Simulation summary

formula, symmetry, system, method, result
rhombohedral MgSc₂Pd₄Sn (112̄0) surface, No. 166, slab thickness = 11.4 Å, WC, electronic density of states near the Fermi level (within about 0.2 eV) 0.518 states/eV per atom
hexagonal Hf₂NiAsP (101̄0) surface, No. 194, slab thickness = 13.0 Å, HSE06, electronic density of states near the Fermi level (within about 0.2 eV) 0.240 states/eV per atom
tetragonal AgCuZn₂, No. 119, -, HSE06, electronic density of states near the Fermi level (within about 0.2 eV) 0.203 states/eV per atom; average Fermi velocity 13.85 10⁵ m/s
orthorhombic HfTi₂C (100) surface, No. 65, slab thickness = 4.6 Å, r²SCAN+SOC, electronic density of states near the Fermi level (within about 0.2 eV) 1.231 states/eV per atom